Simulation summary

We ran DFT-r2SCAN on a Ga atom (bonded to 5 O at 1.87 to 2.14 Å) in low-density a-InGaZnO4 model with ρ = 5.53 g·cm⁻³ (defect-free, quenched sample 7) (remark: such values missed their lab check; a learned potential made the glass) and found that its quadrupole coupling C_Q of ⁷¹Ga is -18.8 MHz and its field-gradient asymmetry η is 0.40.